With r²SCAN, we obtain for HfTiNbN3 in I4mm a lowest ω_opt(Γ) (< 0 if imaginary) of 128.5 cm⁻¹.
Calculations on ScNi4Cu in F-43m with HSE06 yield a lowest ω_opt(Γ) (< 0 if imaginary) of 121.6 cm⁻¹.
With PET-OMat-S (machine-learned potential), we obtain for LuBi2O4Cl in P4/mmm (in the unit cell of SmBi2O4Cl) a lowest ω_opt(Γ) (< 0 if imaginary) of 46.92 cm⁻¹.
With PET-MAD-S 1.6 (machine-learned potential), we obtain for In4NAs3 in P3m1 a lowest ω_opt(Γ) (< 0 if imaginary) of 36.12 cm⁻¹.
Calculations on matlockite (PbFCl) in P4/nmm with GGA-PBEsol yield a lowest ω_opt(Γ) (< 0 if imaginary) of 44.95 cm⁻¹, a mean κ_lat (T = 300 K) of 1.104 W/mK, a lattice thermal conductivity κ⊥ (normal to c) at room temperature of 1.293 W/mK, a c-axis lattice thermal conductivity at room temperature of 0.725 W/mK and an isotropic average of the lattice thermal conductivity tensor at room temperature in the absence of isotopic disorder of 1.106 W/mK.
Calculations on CsClF6 in R-3 with LDA yield a lowest ω_opt(Γ) (< 0 if imaginary) of 91.28 cm⁻¹.
With r²SCAN, we obtain for caesium tribromide in P-1 a lowest ω_opt(Γ) (< 0 if imaginary) of 16.23 cm⁻¹.
With Stillinger-Weber (force field), we obtain for CdHg2ZnTeS3 in Amm2 (+6.75% shear strain between [010] and [001]) a lowest ω_opt(Γ) (< 0 if imaginary) of 59.76 cm⁻¹.
Calculations on indium(III) arsenate in I-4 with MACE-MPA-0 (machine-learned potential) yield a lowest ω_opt(Γ) (< 0 if imaginary) of 105.2 cm⁻¹.
With GGA-PBEsol, we obtain for Ta2CoAl3 in R-3m a lowest ω_opt(Γ) (< 0 if imaginary) of 106.3 cm⁻¹, an e-ph resistivity at room temperature (I ∥ ab) of 39.71 μΩ·cm, a 300 K lattice-scattering resistivity along c of 32.23 μΩ·cm, an electron-phonon coupling strength λ of 0.380 and a conduction-electron mean free path at room temperature of 3.771 nm.
With r2SCAN+rVV10, we obtain for germanium(IV) selenide in P63mc ((0001) biaxial strain, ε∥ = -4.5%, ε⊥ = 0) a lowest ω_opt(Γ) (< 0 if imaginary) of 26.06 cm⁻¹.
With r²SCAN, we obtain for GaSiSb in P-3m1 a lowest ω_opt(Γ) (< 0 if imaginary) of 45.08 cm⁻¹.
Calculations on Ag2SbGaO4 in P-3m1 with HSE06 yield a lowest ω_opt(Γ) (< 0 if imaginary) of -95.47 cm⁻¹.
With SevenNet-l3i5 (machine-learned potential), we obtain for Hf2TaV3N6 in R32 a lowest ω_opt(Γ) (< 0 if imaginary) of 93.42 cm⁻¹.
Calculations on OsPdSb in F-43m with HSE06 yield a lowest ω_opt(Γ) (< 0 if imaginary) of 176.3 cm⁻¹.
Calculations on Rb4HCl2Br in P2/m (+1% uniaxial strain parallel to [100]) with PET-OMAD-S (machine-learned potential) yield a lowest ω_opt(Γ) (< 0 if imaginary) of 35.17 cm⁻¹.
With GGA-PBEsol, we obtain for Y4O in Pm-3m a lowest ω_opt(Γ) (< 0 if imaginary) of 145.9 cm⁻¹, an electron-phonon coupling strength λ of 0.691 and a conduction-electron mean free path at room temperature of 2.482 nm.
With r²SCAN, we obtain for MoNiAl2 in Fm-3m (under biaxial strain of +3% in the (001) plane) a lowest ω_opt(Γ) (< 0 if imaginary) of 166.4 cm⁻¹.
With r²SCAN, we obtain for Mn2FeAl3 in P4/mmm (remark: doubtful: it relaxed to a cell whose proportions differ from the given one's by over 8%) a lowest ω_opt(Γ) (< 0 if imaginary) of 145.6 cm⁻¹.
Calculations on HfZrS2Te2 in P-3m1 (+0.5% biaxial strain in the (0001) plane) with r2SCAN+rVV10 yield a lowest ω_opt(Γ) (< 0 if imaginary) of 25.26 cm⁻¹.
With rev-vdW-DF2, we obtain for AlGeTe3 in P-31m a lowest ω_opt(Γ) (< 0 if imaginary) of 52.08 cm⁻¹.
With HSE06, we obtain for ordered Hf0.5Zr1.5Pd in P4mm a lowest ω_opt(Γ) (< 0 if imaginary) of 65.39 cm⁻¹.
Calculations on CsKAuBi in Ama2 with GGA-PBEsol yield a lowest ω_opt(Γ) (< 0 if imaginary) of 24.57 cm⁻¹.
Calculations on Rb2AuCuS2 in C2/m with SOGGA11 yield a lowest ω_opt(Γ) (< 0 if imaginary) of 28.63 cm⁻¹.